formula & case & method & remark & initial-state O 1s binding-energy shift (relative to its element's mean in the defect-free film) [eV] & initial-state O 1s binding-energy shift (relative to the same atom without the defect) [eV] \\
\hline
amorphous InGaZnO$_4$ with a low mass density of 5.53 g cm⁻³ & O atom (bonded to 1 In, 1 Ga and 1 Zn; 3.48 Å from the defect) at interstitial H (charge -1; as a hydroxyl; nearest metals Ga at 2.4 Å, Zn at 2.5 Å, Zn at 2.5 Å, Zn at 2.9 Å and Ga at 3.1 Å) & r2SCAN & not checked against measurements; a learned potential made the glass; it may ionize in a larger cell; metals trap two of the electrons, and in HSE06 such forms are almost never as stable as charge +1; includes a lasting rearrangement of the glass; without the cell's charged background, about 0.2 eV higher per unit of positive charge; with the core hole its sign may differ & -0.45 & -0.19 \\
amorphous InGaZnO_x (In/Ga/Zn molar ratio 2/1/1) & O atom (bonded to 1 In, 1 Ga and 2 Zn; to 1 In and 2 Zn without the defect; 3.82 Å from the defect) at interstitial H (charge -1; as H on metal; nearest metals Zn at 1.6 Å, In at 1.8 Å, In at 3.2 Å, In at 3.4 Å and Ga at 3.5 Å) & r2SCAN & not checked against measurements; a learned potential made the glass; usually not the lowest form at this charge; includes a lasting rearrangement of the glass; without the cell's charged background, about 0.2 eV higher per unit of positive charge; with the core hole its sign may differ & -0.21 & 0.30 \\
amorphous InGaZnO_x (In/Ga/Zn molar ratio 1/2/1) & O atom (bonded to 2 In and 2 Zn; 3.78 Å from the defect) at an O vacancy holding two H (charge +2; as one H on metal and a hydroxyl; the missing O was bonded to 1 In, 2 Ga and 1 Zn; nearest metals Zn at 1.8 Å, In at 2.0 Å, Ga at 2.4 Å, Ga at 2.8 Å and Ga at 3.2 Å) & r2SCAN & not checked against measurements; a learned potential made the glass; includes a lasting rearrangement of the glass; without the cell's charged background, about 0.2 eV higher per unit of positive charge; with the core hole its sign may differ & 0.23 & 0.17 \\
amorphous InGaZnO_x (In/Ga/Zn molar ratio 1/3/2) & O atom (bonded to 1 In and 3 Zn; 3.35 Å from the defect) at an O vacancy (charge 0; the missing O was bonded to 2 Ga and 1 Zn; nearest metals Ga at 1.6 Å, Ga at 1.7 Å, Zn at 1.8 Å, Ga at 3.7 Å and Zn at 3.9 Å) & r2SCAN & not checked against measurements; a learned potential made the glass; with the core hole its sign may differ & -0.04 & 0.05 \\
amorphous InGaZnO_x (In/Ga/Zn molar ratio 1/1/2) & O atom (bonded to 1 In, 1 Ga and 1 Zn; 3.02 Å from the defect) at interstitial H (charge -1; as H on metal; nearest metals Zn at 1.7 Å, In at 1.9 Å, Ga at 2.9 Å, Zn at 3.4 Å and Zn at 3.5 Å) & r2SCAN & not checked against measurements; a learned potential made the glass; usually not the lowest form at this charge; without the cell's charged background, about 0.2 eV higher per unit of positive charge; with the core hole its sign may differ & -0.13 & 0.12 \\
amorphous InGaZnO_x (In/Ga/Zn molar ratio 1/1/4) & O atom (bonded to 2 In and 2 Zn; 2.90 Å from the defect) at an O vacancy holding one H (charge +1; as H on metal; the missing O was bonded to 4 Zn; nearest metals Zn at 2.1 Å, Zn at 2.3 Å, Zn at 2.4 Å, Zn at 2.6 Å and Zn at 3.3 Å) & r2SCAN & not checked against measurements; a learned potential made the glass; includes a lasting rearrangement of the glass; without the cell's charged background, about 0.2 eV higher per unit of positive charge; with the core hole its sign may differ & -0.15 & -0.29 \\
a-In-Zn-O (cation ratio In:Zn = 1:3) & O atom (bonded to 2 In and 2 Zn; to 2 In and 3 Zn without the defect; 2.79 Å from the defect) at an O vacancy holding one H (charge -1; as H on metal; the missing O was bonded to 2 In and 2 Zn; nearest metals Zn at 1.8 Å, In at 2.0 Å, In at 2.3 Å, Zn at 2.4 Å and Zn at 3.3 Å) & r2SCAN & not checked against measurements; a learned potential made the glass; it may ionize in a larger cell; metals trap two of the electrons, and in HSE06 such forms are almost never as stable as charge +1; without the cell's charged background, about 0.2 eV higher per unit of positive charge; with the core hole its sign may differ & -0.21 & -0.50 \\